Computed values

Cu2MoO4 in I-4; r2SCAN meta-GGA; total magnetic moment per atom 0.00 Bohr magnetons per atom
Hg2SnGeAs4 in I-4; r²SCAN+rVV10; total magnetic moment per atom 0.00 Bohr magnetons per atom
Cu3Ni16O19 in R3; r²SCAN+U; total magnetic moment per atom 0.00 Bohr magnetons per atom
C2Cl2O2Ru in C2/c; r2SCAN meta-GGA; total magnetic moment per atom 0.00 Bohr magnetons per atom